Hf2ZrSnH8 (R-3m), 2 + 2 superlattice; DFT (PBEsol); density of states within about 0.4 eV of the Fermi energy 0.286 states/eV per atom
BaNi2P2 (I4/mmm); DFT (PBE); density of states within about 0.4 eV of the Fermi energy 0.724 states/eV per atom
HfZrNb2Se8 (P2/m); rev-vdW-DF2; density of states within about 0.4 eV of the Fermi energy 0.460 states/eV per atom
ZrC (P6_3/mmc); TPSS; density of states within about 0.4 eV of the Fermi energy 0.172 states/eV per atom